Ir₃Cr(111) [Pm3̄m], thickness t = 6.5 Å
functional: BLYP
DOS within ~0.2 eV of E_F: 1.110 states/eV per atom
highest spin moment of any atom: 2.228 Bohr magnetons

BaRh2Sb [R-3m], (10-10) surface, 6.5 Å film
functional: r2SCAN+rVV10
remark: doubtful
DOS within ~0.2 eV of E_F: 0.864 states/eV per atom

NiThSi [I4₁md]
functional: r2SCAN+rVV10
DOS within ~0.2 eV of E_F: 0.774 states/eV per atom

Pd2Cu3Ga8 [Cmmm], (010) surface, 6.1 Å film
functional: r2SCAN
remark: doubtful
DOS within ~0.2 eV of E_F: 0.467 states/eV per atom

AuPt(100) [Cmmm], thickness t = 8.3 Å
functional: EV93
remark: doubtful
DOS within ~0.2 eV of E_F: 0.943 states/eV per atom

NbMoN [P4/nmm], (100) surface, 9.2 Å film
functional: HSE06
DOS within ~0.2 eV of E_F: 0.394 states/eV per atom

Ta2Al [I4/mcm], (101) surface, 17.8 Å film
functional: WC
DOS within ~0.2 eV of E_F: 0.699 states/eV per atom

SrCa2Au [P4mm], (110) surface, 8.0 Å film
functional: PBEsol
DOS within ~0.2 eV of E_F: 0.944 states/eV per atom

CeRuSn [C2/m]
functional: r2SCAN
DOS within ~0.2 eV of E_F: 0.911 states/eV per atom

ZnFe₅(010) [Cmmm], thickness t = 5.9 Å
functional: MS-PBEl
DOS within ~0.2 eV of E_F: 0.908 states/eV per atom
spin polarization near the Fermi level: -63.44 %
highest spin moment of any atom: 2.830 Bohr magnetons

In₂ZnRh₂(100) [P4/mbm], thickness t = 9.8 Å
functional: PBEsol
DOS within ~0.2 eV of E_F: 0.573 states/eV per atom

Ti₂CoGe₂(100) [P4/mbm], thickness t = 12.1 Å
functional: LDA
DOS within ~0.2 eV of E_F: 0.635 states/eV per atom

Cu₂Pd(001) [I4/mmm], thickness t = 8.9 Å
functional: HSE06
DOS within ~0.2 eV of E_F: 0.227 states/eV per atom

IrLaGeN, slab model of the (100) surface, approximately 10 Å thick, indexed in the unit cell of the ordered structure
functional: PBEsol
DOS within ~0.2 eV of E_F: 0.369 states/eV per atom

FeIr2Pd [R-3m], (11-20) surface, 4.0 Å film
functional: HSE06
DOS within ~0.2 eV of E_F: 0.506 states/eV per atom
spin polarization near the Fermi level: 12.49 %
highest spin moment of any atom: 3.482 Bohr magnetons

MoNb₂Zr(110) [P4/mmm], thickness t = 4.6 Å
functional: PBEsol
DOS within ~0.2 eV of E_F: 1.414 states/eV per atom

ZrAuZn2 [Fm-3m], (110) surface, 9.0 Å film
functional: PBEsol
remark: doubtful
DOS within ~0.2 eV of E_F: 0.477 states/eV per atom

Cu₃Pt₂Co₂(100) [C2/m], thickness t = 10.2 Å
functional: PBEsol
DOS within ~0.2 eV of E_F: 1.109 states/eV per atom
spin polarization near the Fermi level: -64.32 %
highest spin moment of any atom: 1.842 Bohr magnetons

AgPdS₄(010) [P2/c], thickness t = 3.9 Å
functional: HISS
DOS within ~0.2 eV of E_F: 0.274 states/eV per atom

ScHfIrCu [F-43m], (110) surface, 11.4 Å film
functional: PBEsol
DOS within ~0.2 eV of E_F: 0.721 states/eV per atom

Nb₂CN(112̄0) [P3m1], thickness t = 7.7 Å
functional: r2SCAN+SOC
DOS within ~0.2 eV of E_F: 0.448 states/eV per atom

AgPdSrBa [F4̄3m]
functional: LDA
DOS within ~0.2 eV of E_F: 0.568 states/eV per atom
avg. Fermi velocity v_F: 5.303 10⁵ m/s

Ti₂La₃N₆(101) [I4/mmm], thickness t = 11.6 Å
functional: r2SCAN+SOC
DOS within ~0.2 eV of E_F: 0.357 states/eV per atom

In₂PdCa, slab model of the (001) surface, around 8 Å in thickness
functional: vdW-DF-cx
DOS within ~0.2 eV of E_F: 0.700 states/eV per atom